B3PW91 predicts that trigonal AgAlS2 in #156 (+1% uniaxial strain along [11-20], other dimensions held) has a theoretical band gap of 3.10 eV. Measurements on unstrained AgAlS2 (chalcopyrite, I-42d) find a band gap of 3.13 eV.
evGW@r2SCAN gives PbSnS2 in Amm2 (-1% biaxial strain in the (001) plane) a theoretical band gap of 0.60 eV. Experiment gives unstrained PbSnS2 (Pnma) an optical gap of 1.05 eV.
r²SCAN predicts that orthorhombic V5CuC2 in #71 (on the lattice of V5AuC2) has a mean distance to the nearest neighbour of 2.176 Å and a mean distance from the Cu site to its 10 nearest neighbours of 2.693 Å.
r²SCAN predicts that rhombohedral Sr2PtGe in #160 has a density of 5.381 g/cm³, a mean distance to the nearest neighbour of 2.879 Å, a lattice constant a of 4.396 Å, a lattice constant c of 24.50 Å and a mean distance from the Pt site to its 3 nearest neighbours of 2.538 Å.